HISS run on O interstitial at SiO2/polar GaN interfaces, 3.0 Å into the GaN from interface 1, the Ga face, (0001), of GaN against SiO2, bonded to 4 Ga at charge +2, bonded to 3 Ga + 1 N at charge 0 (remark: one site in one model; includes a wider rearrangement of the stack; the defect moves or rebonds away from this site; the same calculation in HSE06 missed its lab check) finished: (+2/+1) charge transition level above the VBM of GaN = 1.76 eV, (+1/0) charge transition level above the VBM of GaN = 2.77 eV
TASK run on C on N's site near the interface of pseudomorphic Al0.25Ga0.75N on GaN(0001), 4.2 Å into the GaN from interface 1, the Ga face, (0001), of GaN against Al0.25Ga0.75N (remark: one site in one model; the same calculation in HSE06 missed its lab check) finished: (0/-1) charge transition level above the VBM of GaN = 0.43 eV
HSE06 hybrid DFT run on C on Ga's site with added H near the interface of Si3N4 on the polar faces of GaN, d = 3.7 Å into GaN, interface 1: Ga-polar GaN(0001)/Si3N4 (remark: one site in one model; the passivant doesn't stay bonded at the defect; this method missed its lab check) finished: (+2/0) charge transition level above the VBM of GaN = 2.01 eV
HISS run on O vacancy close to the GaN(0001)/HfO2 interface, interface 2, GaN (000-1) (N face)/amorphous HfO2, d = 1.5 Å into the HfO2, site bonded to 3 Hf atoms (remark: one site in one model; one charge is only metastable; the glass itself may hold the carrier; the same calculation in HSE06 missed its lab check) finished: (-1/-2) charge transition level above the VBM of GaN = 4.56 eV
HISS run on Ga vacancy with added 2 H near the interface of Al2SiO5 on GaN(0001), d = 3.5 Å into GaN, interface 1: Ga-polar GaN(0001)/Al2SiO5 (remark: one site in one model; a metastable level in HSE06; the same calculation in HSE06 missed its lab check) finished: (0/-1) charge transition level above the VBM of GaN = 1.76 eV